DFT results

| formula | case | method | remark | result |
|---|---|---|---|---|
| amorphous mixed oxide of indium, gallium and zinc in the atomic proportions 3:2:1 | O atom (bonded to 1 In and 2 Ga; 2.93 Å from the defect) at interstitial H (charge +1; as a hydroxyl; nearest metals Ga at 2.3 Å, Zn at 2.5 Å, Ga at 2.7 Å, In at 2.7 Å and Ga at 3.0 Å) | LAK on r²SCAN geometries | such values missed their lab check; a learned potential made the glass | oxygen-17 quadrupolar coupling C_Q 4.68 MHz |
| amorphous InGaO_x (In/Ga = 3/1) | O atom (bonded to 3 In; 2.75 Å from the defect) at an O vacancy holding two H (charge 0; as two H on metals; the missing O was bonded to 4 In; nearest metals In at 2.2 Å, In at 2.2 Å, In at 2.2 Å, In at 2.4 Å and In at 3.7 Å) | r²SCAN | such values missed their lab check; a learned potential made the glass | oxygen-17 quadrupolar coupling C_Q 5.19 MHz; asymmetry parameter η of the electric field gradient tensor 0.33 |
| amorphous InZnO_x (In/Zn = 2/1) | O atom (bonded to 4 In; 3.41 Å from the defect) at an O vacancy with one H 4.4 Å away (charge -1; as H on metal; the missing O was bonded to 2 In and 2 Zn; the metals nearest to the vacant site are In at 1.8 Å, In at 2.0 Å, Zn at 2.2 Å, Zn at 3.2 Å and In at 3.5 Å) | LAK on r²SCAN geometries | such values missed their lab check; a learned potential made the glass; the structure isn't a minimum in HSE06; it may ionize in a larger cell; metals trap two of the electrons, and in HSE06 such forms are almost never as stable as charge +1; the sign means little, as η is near 1 | oxygen-17 quadrupolar coupling C_Q 1.67 MHz |
| amorphous In-Ga-Zn oxide (In:Ga:Zn = 4:1:1) | O atom (bonded to 4 In; 2.96 Å from the defect) at interstitial H (charge +1; as a hydroxyl; nearest metals In at 2.5 Å, In at 2.6 Å, In at 2.6 Å, In at 2.7 Å and Ga at 2.8 Å) | r²SCAN | such values missed their lab check; a learned potential made the glass; the sign means little, as η is near 1 | oxygen-17 quadrupolar coupling C_Q 1.25 MHz; asymmetry parameter η of the electric field gradient tensor 0.94 |
| amorphous GaZnO_x (Ga/Zn = 5/1) | O atom (bonded to 3 Ga at 1.78 to 1.92 Å), defect-free, quenched sample 5 | r²SCAN | such values missed their lab check; a learned potential made the glass | oxygen-17 quadrupolar coupling C_Q 4.51 MHz; asymmetry parameter η of the electric field gradient tensor 0.33 |
| amorphous In-Ga-Zn oxide (In:Ga:Zn = 2:1:3) | O atom (bonded to 2 In, 1 Ga and 1 Zn; 3.05 Å from the defect) at an O vacancy (charge +2; the missing O was bonded to 2 In and 1 Zn; nearest metals Zn at 2.4 Å, Zn at 2.6 Å, In at 2.7 Å, In at 3.0 Å and In at 3.1 Å) | HSE06 on r²SCAN geometries | such values missed their lab check; a learned potential made the glass | oxygen-17 quadrupolar coupling C_Q 2.57 MHz |
| amorphous InGaZnO4 generated with a cooling rate of 270 K/ps | O atom (bonded to 1 In, 1 Ga and 1 Zn; 3.67 Å from the defect) at interstitial H (charge +1; as a hydroxyl; nearest metals Zn at 2.3 Å, Zn at 2.5 Å, Ga at 2.7 Å, Ga at 3.0 Å and In at 3.0 Å) | LAK on r²SCAN geometries | such values missed their lab check; a learned potential made the glass | oxygen-17 quadrupolar coupling C_Q 4.93 MHz |
| amorphous InGaO_x (In/Ga = 1/2) | O atom (bonded to 1 In and 2 Ga; 2.32 Å from the defect) at interstitial H (charge -1; as a hydroxyl; nearest metals Ga at 2.5 Å, Ga at 2.6 Å, In at 2.9 Å, In at 3.1 Å and Ga at 3.3 Å) | LAK on r²SCAN geometries | such values missed their lab check; a learned potential made the glass; it may ionize in a larger cell; metals trap two of the electrons, and in HSE06 such forms are almost never as stable as charge +1 | oxygen-17 quadrupolar coupling C_Q 6.09 MHz |
| amorphous Ga2O3 | O atom (bonded to 3 Ga; 3.40 Å from the defect) at interstitial H (charge -1; as a hydroxyl; nearest metals Ga at 2.4 Å, Ga at 2.5 Å, Ga at 2.7 Å, Ga at 3.3 Å and Ga at 3.3 Å) | HSE06 on r²SCAN geometries | such values missed their lab check; a learned potential made the glass; metals trap two of the electrons; includes a lasting rearrangement of the glass | oxygen-17 quadrupolar coupling C_Q 6.23 MHz |
| amorphous mixed oxide of indium, gallium and zinc in the atomic proportions 1:2:1 | O atom (bonded to 1 Ga and 2 Zn; 2.76 Å from the defect) at an O vacancy holding one H (charge -1; as H on metal; the missing O was bonded to 1 In, 1 Ga and 1 Zn; nearest metals Zn at 1.7 Å, Ga at 1.9 Å, In at 2.6 Å, Ga at 3.0 Å and Ga at 3.4 Å) | HSE06 on r²SCAN geometries | such values missed their lab check; a learned potential made the glass; it may ionize in a larger cell; metals trap two of the electrons, and in HSE06 such forms are almost never as stable as charge +1 | oxygen-17 quadrupolar coupling C_Q 5.57 MHz |
| amorphous mixed oxide of indium, gallium and zinc in the atomic proportions 3:1:1 | O atom (bonded to 2 In and 1 Ga; 3.43 Å from the defect) at interstitial H (charge -1; as H on metal; nearest metals In at 1.8 Å, In at 2.0 Å, Ga at 3.2 Å, Zn at 3.3 Å and Ga at 3.5 Å) | HSE06 on r²SCAN geometries | such values missed their lab check; a learned potential made the glass; usually not the lowest form at this charge | oxygen-17 quadrupolar coupling C_Q 3.97 MHz |
| amorphous mixed oxide of indium, gallium and zinc in the atomic proportions 2:1:2 | O atom (neighbours Ga at 1.84 Å (which has 4 O), Zn at 1.92 Å (4 O), Zn at 2.04 Å (4 O), Zn at 2.39 Å (4 O); 2.91 Å from the defect) at an O vacancy holding one H (charge -1; as H on metal; the missing O was bonded to 1 In, 1 Ga and 1 Zn; nearest metals Ga at 1.5 Å, Zn at 1.9 Å, In at 2.0 Å, Zn at 3.4 Å and Zn at 3.7 Å) | LAK on r²SCAN geometries | such values missed their lab check; a learned potential made the glass; it may ionize in a larger cell; metals trap two of the electrons, and in HSE06 such forms are almost never as stable as charge +1 | oxygen-17 quadrupolar coupling C_Q -3.50 MHz; asymmetry parameter η of the electric field gradient tensor 0.38 |